Compound & Symmetry & System & Theory & Remark & Result \\
\hline
amorphous In-Ga-Zn oxide (In:Ga:Zn = 4:1:1) & - & Ga atom (bonded to 4 O; 2.85 Å from the defect) at an O vacancy with one H 4.2 Å away (charge -1; as H on metal; the missing O was bonded to 1 In and 2 Ga; the metals nearest to the vacant site are Zn at 1.7 Å, In at 1.8 Å, In at 2.3 Å, In at 2.4 Å and Ga at 3.5 Å) & DFT (r2SCAN) & such values missed their lab check; a learned potential made the glass; metals trap two of the electrons, and in HSE06 such forms are almost never as stable as charge +1 & ⁷¹Ga quadrupolar coupling constant C_Q 18.8 MHz; asymmetry η$_Q$ of the quadrupole coupling tensor 0.41 \\
a free-standing (101) film of 6 cation layers cut from tetragonal (P42/nmc) HfO2 & - & indexed on a 3.6 × 3.6 × 5.2 Å cell, with 2 H2O taken up on each face, doped with 2 Y for Hf and 1 O vacancy per 45 Å² cell, dopants in the middle layers & r2SCAN+rVV10 & not checked against measurements; the doped film is only metastable; sensitive to the arrangement of H & average bond-vector distortion on doping, cation layer 1 counted from the higher-vacuum-level face of the undoped film 0.05 angstrom; average bond-vector distortion on doping, cation layer 2 counted from the higher-vacuum-level face of the undoped film 0.10 angstrom; average bond-vector distortion on doping, cation layer 3 counted from the higher-vacuum-level face of the undoped film 0.22 angstrom; average bond-vector distortion on doping, cation layer 4 counted from the higher-vacuum-level face of the undoped film 0.49 angstrom; average bond-vector distortion on doping, cation layer 5 counted from the higher-vacuum-level face of the undoped film 0.42 angstrom; average bond-vector distortion on doping, cation layer 6 counted from the higher-vacuum-level face of the undoped film 0.17 angstrom \\
amorphous gallium-zinc oxide (5:1 Ga:Zn) & - & Ga atom (with a share of the trapped electrons; neighbours O at 1.84, 1.89 and 1.92 Å; nearest metal Ga at 2.38 Å; 2.28 Å from the defect) at interstitial H (charge -1; as a hydroxyl; nearest metals Ga at 2.3 Å, Ga at 2.4 Å, Ga at 2.6 Å, Ga at 2.7 Å and Zn at 3.1 Å) & DFT (r2SCAN) & such values missed their lab check; a learned potential made the glass; metals trap two of the electrons & ⁷¹Ga quadrupolar coupling constant C_Q -28.5 MHz; asymmetry η$_Q$ of the quadrupole coupling tensor 0.52 \\
bare Rh(111) substrate & - & ordered monolayer of the carboxylic acid C13H23F3O2 (R-COOH → RCOO* + ½ H2, R = 12,12,12-trifluorododecyl), areal density 3.22 nm⁻², 1-molecule supercell & rev-vdW-DF2 & this kind of calculation missed its lab check; such tilts were far too large & θ$_{tilt}$ of the chains (vs surface normal) 54 deg \\
clean GaAs(110) & - & reaction Te (adatom) + As (top layer) → Te (top layer) + As (adatom) (incorporation of an adatom), 1.35 nm² cell & HSE06-D3(BJ)//r2SCAN+rVV10 & not checked against measurements & incorporation energy E$_{inc}$, negative for favourable incorporation 0.11 eV \\
bare Au(111) substrate & - & ordered monolayer of the carboxylic acid C7H5F9O2 (R-COOH → RCOO* + ½ H2, R = 1H,1H,2H,2H-perfluorohexyl), areal density 3.43 nm⁻², 1-molecule supercell & r2SCAN+rVV10 on rev-vdW-DF2 geometries & this kind of calculation missed its lab check; such changes were mostly too negative; without the herringbone reconstruction & work function change upon coating 1.14 eV \\
diffusion of Cu along the (11$\bar{2}$2)[1$\bar{1}$00] symmetric tilt GB in hcp Ru & - & - & RPBE & the same calculation in r2SCAN missed its lab check & sum of migration energy along [1$\bar{1}$00] and any defect formation energy 3.76 eV; sum of migration energy along [11$\bar{2}$$\bar{3}$] and any defect formation energy 3.22 eV; activation energy difference relative to bulk diffusion, along the easiest direction -1.21 eV; ΔQ + E$_{seg}$ for the direction of lowest activation energy, with ΔQ = Q$_{gb}$ − Q$_{bulk}$ -1.45 eV \\
diamond cubic Si & Fd-3m & S on Si's site next to a vacancy of Si, in its lowest form at each charge & hybrid DFT (HSE06) & the spin is unsure; it may have changed its form & formation energy relative to the unstrained crystal at -2% biaxial strain in the (001) plane, most stable orientation, defect charge 0 -616 meV; formation enthalpy change of the defect in charge state 0 with uniaxial loading along [110] to -1% strain, preferred orientation -253 meV \\
a-HfO$_2$ with 6.7 F/nm² & - & ligand transfer F* + BBr3 → Br* + BFBr2, which hands Br to a top Hf atom (originally bonded to 5 F and 1 O), 1.19 nm² supercell & r2SCAN+rVV10 & one patch of a glass that a learned potential made; the surface is metastable, as it has a lower form & zero-point energy contribution to the adsorption energy prior to reaction 0.02 eV; zero-point energy correction to the reaction energy, from separated reactants to separated products 0.02 eV \\
Ni2Al3 & P-3m1 & Zr migration by the vacancy mechanism, on Al's site, paired with a vacancy of Al & DFT (r2SCAN) & in the lowest pair an atom of Ni has filled the Al vacancy and left its own site empty & zirconium Bader net charge in the minimum-energy state 1.48 e; Zr magnetic moment in the lowest-energy configuration 0 μ_B; relaxation volume in the lowest-energy state -1.9 Å3; d$_{min}$(Zr-Ni) in the lowest-energy configuration 2.44 angstrom; d$_{min}$(Zr-Al) in the lowest-energy configuration 2.93 angstrom \\
B_Si–H complex near the Si(001)/HfO$_2$ interface & - & distance from interface 1 8.6 Å, within Si, upper (001) face adjoining HfO$_2$ & DFT (r2SCAN) & one site in one model; one charge is only metastable; the passivant doesn't stay bonded at the defect; the same calculation in HSE06 missed its lab check & thermodynamic transition level ε(-1/-2) relative to the Si valence band maximum 1.35 eV \\
EtCp adsorbed on Si-terminated NiSi2(111) precovered with 13.0 Si per nm² & - & supercell area of 1.15 nm² & rev-vdW-DF2 & this method missed its lab check on clean surfaces & formation energy with CH$_4$(g) and H$_2$(g) as reference states 6.05 eV; ΔE$_{ads}$ relative to the clean surface (positive = weaker adsorption) -0.10 eV \\
near-interface In_Hf in an a-HfO$_2$/a-InGa$_3$Zn$_2$O$_8$ stack & - & depth 1.8 Å in a-HfO$_2$ from interface 1, CN(O) = 6, E$_F$ at the a-InGa$_3$Zn$_2$O$_8$ VBM, chemical potentials from tetragonal In and hcp Hf & HISS & one site in one model; a hybrid's energy for a metal is a doubtful reference; not checked against measurements & formation energy, charge state +1 5.36 eV; formation energy, charge state 0 7.95 eV; formation energy, charge state -1 9.98 eV \\
polar orthorhombic (Pca21) Hf0.5Zr0.5O2 with Lu on 6.25% of the cation sites and compensating vacancies on 1.56% of the O sites & - & clamped to the polar phase's (001) plane at 0% biaxial strain, in its own lowest orientation, one quasi-random Hf15Zr15Lu2O63 cell & r2SCAN+rVV10 & - & volume per cation 33.75 Å3; average in-plane normal stress, (σ$_1$ + σ$_2$)/2, tension positive 0.0 GPa \\
one Cl atom on free-standing pristine monolayer 1H-WSe2 & - & - & r2SCAN+rVV10 & barely checked against measurements & E(host) + E(free atom) − E(host + atom) at the lowest-energy site 0.96 eV; E$_{ads}$(½ Cl$_2$) at the deepest site 0.33 eV \\
anion-site Se-doped P21/c monoclinic Hf$_{0.5}$Zr$_{0.5}$O$_2$ at 6.25% of anion sites & - & fully relaxed, single Hf$_{16}$Zr$_{16}$O$_{60}$Se$_4$ SQS & r2SCAN+rVV10 & not checked against measurements & energy difference from the polar Pca2_1 phase, E − E(Pca2_1) -75.0 meV per formula unit \\
Mo atom inserted into amorphous MgSiO$_3$ & - & E$_F$ halfway between the valence and conduction band edges & r2SCAN+rVV10 on r2SCAN geometries & not checked against measurements; a learned potential made the glass; a higher charge may be more stable & energetically favoured charge state 3 e \\
Co(Me-amd)2 adsorbed on Co/Si-terminated CoSi(100) precovered with 6.4 Cl per nm² & - & 1.56 nm² cell, Me-amd: N,N'-dimethylacetamidinate & r2SCAN+rVV10//rev-vdW-DF2 & the same calculation in rev-vdW-DF2 missed its lab check on clean surfaces; the energy of spin polarization is rev-vdW-DF2's; the slab's lower magnetic state isn't used; may be bound too weakly, as this method favours another spin & adsorption energy E$_{ads}$ (negative = bound) -2.94 eV; ΔE$_{ads}$ relative to the clean surface (positive = weaker adsorption) 2.04 eV \\
a-InGaZnO (In:Ga:Zn = 2:1:3) & - & O atom (bonded to 2 In and 2 Zn; 2.81 Å from the defect) at an O vacancy holding one H (charge +1; as H on metal; the missing O was bonded to 1 In, 1 Ga and 1 Zn; nearest metals Zn at 1.9 Å, In at 2.2 Å, In at 3.0 Å, Zn at 3.1 Å and Zn at 3.1 Å) & DFT (r2SCAN) & such values missed their lab check; a learned potential made the glass; includes a lasting rearrangement of the glass & ¹⁷O quadrupolar coupling constant C_Q -2.23 MHz; asymmetry η$_Q$ of the quadrupole coupling tensor 0.81 \\
α-quartz O$_2$Si & P3$_2$21 & zirconium-sodium pair ($\mathrm{Zr_{Si}}$–$\mathrm{Na_{i}}$), charge 0, spin 1/2, about C1 symmetry, nucleus: O with 1 Si at 1.58 Å and 1 Zr at 1.98 Å, 1.98 Å from the atom with the most spin & r2SCAN on HSE06 geometries & this charge is never the stable one & ¹⁷O NQCC -2.50 MHz; net unpaired spin inside the atomic Voronoi polyhedron 0.037 electrons \\
monoclinic (P21/c) ZrO2 with Ca on 6.25% of the cation sites and Ta on 12.5% of the cation sites & - & stress-free, one quasi-random Zr26Ta4Ca2O64 cell & r2SCAN+rVV10 & - & effective number of nearest neighbors of Ta 6.3; mean interatomic distance from Ta to its bonded neighbors 2.034 angstrom; effective number of nearest neighbors of Zr 6.7; mean interatomic distance from Zr to its bonded neighbors 2.140 angstrom; effective number of nearest neighbors of Ca 6.8; mean interatomic distance from Ca to its bonded neighbors 2.294 angstrom \\
gas-phase reaction LaCp2(SMe) → LaCp2 + SMe & - & - & a collision-limit estimate on ωB97M(2)//PBE0-D3(BJ) & not checked against measurements & upper-bound log10 k(p→∞) at 200 °C, with k in s⁻¹ -21.3; upper-bound log10 k(p→∞) at 300 °C, with k in s⁻¹ -14.3; upper-bound log10 k(p→∞) at 400 °C, with k in s⁻¹ -9.3 \\
zinc-blende GaSb & F$\bar{4}$3m & gallium-hydrogen pair ($\mathrm{Ga_{Sb}}$–$\mathrm{H_{i}}$), charge -1, atom: Ga with 1 H at 1.71 Å and 3 Ga at 2.42 Å, part of the defect & PBEsol ΔSCF on r2SCAN geometries & such values missed their lab check, which had only other elements; one k-point can split like atoms by about 0.3 eV & ΔE$_B$(Ga 2p) relative to the perfect crystal -0.90 eV \\
Si$_2$Zr & Cmcm & Cl bound to the Zr vacancy, Cl in V_Zr (3 Zr, 7 Si nearby), displaced host Si, solution energy with vacancy formation, Cl from HCl, H$_2$ released, μ_Zr = elemental Zr & DFT (r2SCAN) & not checked against measurements & solution energy E$_{sol}$ excluding zero-point energy 6.19 eV; zero-point-corrected energy of solution ΔE$_{sol}$ 6.18 eV \\
C & Fd$\bar{3}$m & beryllium-nitrogen pair (BeC–NC), charge 0, spin 1/2, about Cs symmetry, nucleus: Be with 1 N at 1.62 Å and 3 C at 1.64 to 1.77 Å, part of the defect, 1.77 Å from the atom with the most spin & PBEsol on HSE06 geometries & - & ⁹Be Fermi contact parameter 0.16 MHz; dipolar hyperfine coupling constant T of ⁹Be (A∥ = a$_{iso}$ + 2T) -3.12 MHz; e²qQ/h (⁹Be) -1.29 MHz; net unpaired spin inside the atomic Voronoi polyhedron 0.106 electrons \\
first transition state in the aqueous cleavage of the W-N bond of WO2(OH)-NHWO2OH (a cluster model of the oxidised surface of a nitride of W) by H2O2 (keeping its O-O bond) & - & 3 further explicit waters, etchant at 1 mol/L, a path on which the metal first binds the new group; at this point: W-O forms & B3LYP-D4/C-PCM & - & W–N distance to the leaving group 2.225 angstrom; magnitude of the imaginary wavenumber 73 cm⁻¹; forming W–O bond distance 3.024 angstrom; entering group–reaction centre–leaving group angle 95 deg \\
single Co adatom on clean TaC(100) & - & - & transition-state theory on RPBE with r2SCAN+rVV10's prefactor & the same calculation in r2SCAN+rVV10 missed its lab check on barriers; functionals disagree on its spin & hopping rate per path in the easiest direction at 25 °C 4.9e+09 s⁻¹; hopping rate per path in the easiest direction at 100 °C 1.4e+10 s⁻¹ \\
reaction CoH(PF3)4(g) + 1/2 H2O2(g) → Co(s) + 4 PF3(g) + H2O(g) & - & - & ωB97M(2) with measured sublimation enthalpies & the same calculation in ωB97M-V missed its lab check & ΔH$_{rxn}$(298 K) 2.26 eV \\
wurtzite OZn & - & aluminum-vacancy pair (AlZn–VZn), defect charge -1, C1 point symmetry & RPBE at r2SCAN's lattice & the defect has a further local mode, which wasn't calculated & average distance between the defect Al atom and 3 neighboring O atoms 1.777 angstrom \\
reaction Al(iPr-amd)(C2H5)2* → Al(iPr-amd)(C2H5)* + C2H5* on Al-terminated NiAl(100) & - & iPr-amd: N,N'-diisopropylacetamidinate & harmonic transition-state theory on optB88-vdW//rev-vdW-DF2 & the same calculation in rev-vdW-DF2 missed its lab check on barriers & log10(k$_{rev}$/s⁻¹) at 300 °C, per site at unit coverages -0.5; reactive sticking coefficient at 300 °C (log10) 0.0 \\
an extra O atom in amorphous W2N & - & in one cell, at the most stable site, with nearby atoms W 2.03, W 2.03, W 2.10, W 2.35 Å away, without zero-point energy & RPBE on rescaled r2SCAN geometries & not checked against measurements; a cell of the glass isn't fully settled; a most stable site has a host atom moved to another place, and a lower one may have been missed; a learned potential made the glass & solution energy E$_{sol}$ at the lowest-energy site (per atom, referenced to triplet O$_2$ gas) -2.39 eV \\
In and La co-doped wurtzite AlN (8.33% and 8.33% of cation sites, respectively) & - & zero stress, one Al$_{40}$In$_4$La$_4$N$_{48}$ SQS supercell, coherent switching path through the planar layered-hexagonal structure & r2SCAN+rVV10 & - & V$_{TS}$ per cation 22.10 Å3; (c/a)_TS 1.307; calculated energy gap (at the transition state) 2.52 eV \\